trigonal Bi2SbS3 (space group P-3m1, No. 164), at 2 GPa
functional: LAK
remark: doubtful
DOS at the Fermi level: 0.464 states/eV per atom

tetragonal Mn6AuGaC2 (space group P4/mmm, No. 123)
functional: DFT (PBE)
DOS at the Fermi level: 0.623 states/eV per atom
spin polarization near EF: -55.13 %
maximum site-projected spin moment: 2.647 Bohr magnetons

SnGe (space group F-43m)
functional: DFT (PBEsol)
DOS at the Fermi level: 0.035 states/eV per atom

hexagonal RuPd3 (space group P-6m2, No. 187), at 2 GPa
functional: DFT (LDA)
DOS at the Fermi level: 1.492 states/eV per atom

hexagonal NiAg (space group P-6m2, No. 187)
functional: revPBE
DOS at the Fermi level: 1.040 states/eV per atom
⟨vF⟩: 2.987 10⁵ m/s
GH: 44.13 GPa
Hill-averaged Young's modulus: 118.4 GPa
elastic stiffness c11: 198.1 GPa
elastic stiffness c12: 115.0 GPa

hexagonal CoSn (space group P6_3/mmc, No. 194)
functional: DFT (PBE)
DOS at the Fermi level: 0.713 states/eV per atom
⟨vF⟩: 4.727 10⁵ m/s
spin polarization near EF: -32.69 %
maximum site-projected spin moment: 0.912 Bohr magnetons

rocksalt InN
functional: DFT (PBE)
remark: doubtful
DOS at the Fermi level: 0.013 states/eV per atom

rhombohedral NbSSe (space group R3m, No. 160), on the lattice of MoSSe
functional: PBE+D3(BJ)
DOS at the Fermi level: 0.916 states/eV per atom
⟨vF⟩: 2.494 10⁵ m/s

cubic TaC (space group Fm-3m, No. 225), on the lattice of ZrC
functional: DFT (r2SCAN)
DOS at the Fermi level: 0.370 states/eV per atom
⟨vF⟩: 8.875 10⁵ m/s

InBP2 (space group R3m), at 1.5 GPa
functional: DFT (PBE)
DOS at the Fermi level: 0.097 states/eV per atom

orthorhombic GaAlNSb (space group Pmm2, No. 25)
functional: TPSS
DOS at the Fermi level: 0.325 states/eV per atom
⟨vF⟩: 7.716 10⁵ m/s

hcp Ru
functional: r2SCAN+rVV10
remark: doubtful
DOS at the Fermi level: 0.762 states/eV per atom